DFT results

1. a-InGaZnO4 cooled at a rate of 3 × 10¹² K/s, Zn atom (bonded to 4 O; 3.40 Å from the defect) at an O vacancy holding one H (charge +1; as H on metal; the missing O was bonded to 2 In and 1 Zn; nearest metals Zn at 2.1 Å, In at 2.1 Å, In at 2.1 Å, Ga at 3.0 Å and Zn at 3.5 Å): LAK on r2SCAN geometries (remark: such values missed their lab check; a learned potential made the glass) ⁶⁷Zn NQCC (C_Q) -26.2 MHz
2. amorphous phase of In-Ga-Zn-O with 1:1:4 cation stoichiometry, Zn atom (bonded to 4 O; 3.59 Å from the defect) at an O vacancy (charge +2; the missing O was bonded to 1 Ga and 3 Zn; nearest metals Zn at 1.8 Å, Zn at 2.3 Å, Zn at 2.3 Å, Ga at 2.3 Å and Ga at 3.2 Å): r²SCAN (remark: such values missed their lab check; a learned potential made the glass; includes a lasting rearrangement of the glass) ⁶⁷Zn NQCC (C_Q) 16.3 MHz, asymmetry η_Q of the quadrupole coupling tensor 0.30
3. a-In-Zn-O (cation ratio In:Zn = 1:2), Zn atom (bonded to 4 O; 3.28 Å from the defect) at an O vacancy (charge +2; the missing O was bonded to 1 In and 3 Zn; nearest metals In at 2.3 Å, Zn at 2.4 Å, Zn at 2.5 Å, Zn at 2.7 Å and Zn at 3.3 Å): HSE06 on r2SCAN geometries (remark: such values missed their lab check; a learned potential made the glass) ⁶⁷Zn NQCC (C_Q) 9.5 MHz
4. amorphous In-Zn oxide (In:Zn = 2:1), Zn atom (bonded to 4 O; 3.13 Å from the defect) at interstitial H (charge +1; as a hydroxyl; nearest metals Zn at 2.4 Å, Zn at 2.5 Å, In at 2.6 Å, In at 2.7 Å and In at 2.9 Å): LAK on r2SCAN geometries (remark: such values missed their lab check; a learned potential made the glass) ⁶⁷Zn NQCC (C_Q) 17.5 MHz
5. amorphous phase of In-Ga-Zn-O with 2:1:2 cation stoichiometry, Zn atom (bonded to 5 O; to 4 O without the defect; 3.09 Å from the defect) at an O vacancy (charge 0; the missing O was bonded to 2 In, 1 Ga and 1 Zn; nearest metals Zn at 1.5 Å, In at 1.9 Å, Ga at 2.5 Å, In at 2.6 Å and Zn at 3.1 Å): LAK on r2SCAN geometries (remark: such values missed their lab check; a learned potential made the glass) ⁶⁷Zn NQCC (C_Q) 17.4 MHz
6. amorphous phase of In-Ga-Zn-O with 2:1:1 cation stoichiometry, Zn atom (bonded to 4 O; 2.71 Å from the defect) at interstitial H (charge -1; as H on metal; nearest metals In at 1.8 Å, Ga at 2.6 Å, Zn at 2.7 Å, Zn at 2.7 Å and In at 2.7 Å): HSE06 on r2SCAN geometries (remark: such values missed their lab check; a learned potential made the glass; usually not the lowest form at this charge; includes a lasting rearrangement of the glass) ⁶⁷Zn NQCC (C_Q) 18.4 MHz
7. a-Ga-Zn-O (cation ratio Ga:Zn = 1:5), Zn atom (bonded to 4 O; 2.60 Å from the defect) at interstitial H (charge -1; as H on metal; nearest metals Zn at 1.6 Å, Zn at 1.8 Å, Zn at 2.6 Å, Ga at 2.9 Å and Zn at 3.2 Å): LAK on r2SCAN geometries (remark: such values missed their lab check; a learned potential made the glass; usually not the lowest form at this charge) ⁶⁷Zn NQCC (C_Q) 24.0 MHz
8. amorphous phase of In-Ga-Zn-O with 5:1:6 cation stoichiometry, Zn atom (bonded to 4 O at 1.92 to 2.08 Å) (the higher in coupling of 2 such), quenched sample no. 3, free of defects: r²SCAN (remark: such values missed their lab check; a learned potential made the glass) ⁶⁷Zn NQCC (C_Q) 22.3 MHz, asymmetry η_Q of the quadrupole coupling tensor 0.76